Calculated properties

An O atom (bonded to 1 In and 2 Ga; 3.96 Å from the defect) at interstitial H (charge -1; as a hydroxyl; nearest metals Ga at 2.3 Å, Ga at 2.4 Å, Ga at 3.0 Å, Ga at 3.0 Å and Ga at 3.1 Å) in amorphous InGaZnO4 of low density (5.53 g/cm³) was studied in DFT (r2SCAN) (remark: such values missed their lab check; a learned potential made the glass; metals trap two of the electrons, and in HSE06 such forms are almost never as stable as charge +1; includes a lasting rearrangement of the glass), where its quadrupole coupling C_Q of ¹⁷O equals 5.77 MHz and its field-gradient asymmetry η equals 0.48.